Calculated properties

| crystal | symmetry | method | remark | energy of formation [eV per atom] | measured |
|---|---|---|---|---|---|
| Bi₂Se | #164 | rev-vdW-DF2 | - | -0.21 | - |
| IrCoV₂Si₂ | #115 | r2SCAN | - | -0.62 | - |
| Al₂GaN₂As | #156 | LAK | doubtful: it includes the strain energy of another functional's geometry | -0.68 | - |
| Ca₂SrTeN₄ | #31 | vdW-DF2 | - | -0.74 | - |
| BaPtBiO6 | P-31c | PBEsol | - | -1.31 | - |
| AgAu₄Pd | #216 | r2SCAN | - | 0.09 | - |
| ZnAg₂SiTe₄ | #82 | PBEsol | - | -0.13 | - |
| AuPbBi | F-43m | MACE-MPA-0 (machine-learned potential) | - | -0.08 | - |
| Mg2Cd3S4Se | Imm2 | PBEsol | - | -0.91 | - |
| SbScSeTe₂ | #160 | r2SCAN+rVV10 | doubtful: it includes the strain energy of another functional's geometry | -0.89 | - |
| SnNbHf₂S₈ | #10 | optB88-vdW | doubtful: it includes the strain energy of another functional's geometry | -1.31 | - |
| ZrTiS2 | Pmma | SevenNet-l3i5 (machine-learned potential) | - | -1.47 | - |
| InCoSr | #62 | LDA | - | -0.03 | - |
| CsRbK4Cl6 | C2/m | BEEF-vdW | doubtful: it includes the strain energy of another functional's geometry | -2.12 | - |
| FeVAs₂ | #26 | PBEsol | - | -0.39 | - |
| WBaN₃ | #12 | PET-OMat-S (machine-learned potential) | - | -0.69 | - |
| PdY | #62 | r2SCAN | - | -0.95 | PdY (phase not stated): formation enthalpy -190 kJ/mol, or -0.984 eV/atom (298 K, high temperature calorimetry) |
| PbNiH₆ | #166 | vdW-DF-cx | doubtful: it includes the strain energy of another functional's geometry | 0.15 | - |
| Ti3Mo2Cu | P4/mmm | HSE06 | - | -0.05 | - |
| Cu₃Ni₃Mn | #107 | MACE-MPA-0 (machine-learned potential) | - | 0.07 | - |
| Nb4W5 | P-3m1 | PET-OMAD-S (machine-learned potential) | - | -0.04 | - |
| TaTiV5Pd | Immm | MS-B86bl | doubtful: it includes the strain energy of another functional's geometry | -0.03 | - |
| CrHf₄N₄ | #87 | PBEsol | - | -1.58 | - |
| V₅TaC₄ | #83 | HSE06 | - | -0.38 | - |
| Cd2Hg3ZnS6 | P3m1 | PET-OMat-S (machine-learned potential) | - | -0.39 | - |
| ordered TiReS₃.₅Te₀.₅ | #6 | HSE06+D3(BJ) | - | -1.02 | - |
| ordered Hf₀.₈Zr₀.₂Fe | #123 | HSE06 | - | 0.11 | - |
| CrTi₂ScO₆ | #146 | MS0 | doubtful: it includes the strain energy of another functional's geometry | -3.08 | - |
| NbBi₃O₇ | #20 | HSE06 | doubtful: it includes the strain energy of another functional's geometry | -1.72 | - |
| Pt₉CrTi₂ | #123 | r2SCAN | doubtful: it includes the strain energy of another functional's geometry | -0.74 | - |
| CSi₅ | #155 | PBEsol | - | 0.23 | - |
| Sn₂Al₄FeSc₂ | #139 | r2SCAN | - | -0.44 | - |